Computed values

La8P4Se2S (space group #12), uniaxially strained by -2.4% along [010] by SCAN+rVV10 → electronic DOS in a window of about ±0.4 eV centered on the Fermi energy 0.529 states/eV per atom
TiAg6Al5 (space group #65), using the TiRu6Al5 cell parameters by DFT-r2SCAN → electronic DOS in a window of about ±0.4 eV centered on the Fermi energy 0.413 states/eV per atom